Computed values

(101)-oriented alpha-cristobalite SiO<sub>2</sub> with 4.9 Q3 Si-OH surface sites per nm², band of the C-H stretch of CH3 bonded to N (one mode per cell) at the reacting site after the step B-O-H* + Hf(NMe2)4 → B-O-Hf(NMe2)3* + HNMe2 (earlier: BCl3 binds at O-H and loses Cl as HCl, then H2O replaces the grafted group's Cl with OH, releasing HCl (twice)), lateral cell size 1.6 nm² by r2SCAN+rVV10 (remark: such values missed their lab check in r2SCAN+rVV10; the product may have lower forms) => harmonic wavenumber 3012 cm^-1, band position with Morse anharmonic correction 2885 cm^-1, harmonic frequency with H replaced by D 2226 cm^-1
aminated monoclinic HfO<sub>2</sub>(001) covered with bridging NH<sub>2</sub> (3.8 per nm²) and bridging OH (3.8 per nm²), band of the bend of OH bonded to two Hf (the higher in wavenumber of 2 such; one mode per cell) at the reacting site after the step N-H* + SiMe3(NMe2) → N-SiMe3* + HNMe2, lateral cell size 1.1 nm² by r2SCAN+rVV10 (remark: such values missed their lab check in r2SCAN+rVV10; the product may have lower forms) => harmonic wavenumber 1227 cm^-1, harmonic frequency with H replaced by D 884 cm^-1
hexagonal lanthanum sesquioxide, C on the La site, charge +1, at a 4-fold site of O, 4-fold site of O and a 4-fold site of O, C1 symmetry, local vibrational mode: the 2nd highest of 6 by HSE06 at r2SCAN's lattice (remark: its lab check passed, but had no case like this; the structure may be metastable in r2SCAN) => harmonic wavenumber 1380 cm^-1
(10-10) face of GaN whose topmost Ga atoms each carry one NH<sub>2</sub> and whose topmost N atoms each carry one H, band of the wag of NH2 bonded to Ga (2 modes per cell) at the reacting site before the step N-H* + SiMe3(NMe2) → N-SiMe3* + HNMe2, lateral cell size 1.0 nm² by r2SCAN+rVV10 => ω<sub>harm</sub> (intensity-weighted mean) 701 cm^-1, harmonic frequency with H replaced by D 521 cm^-1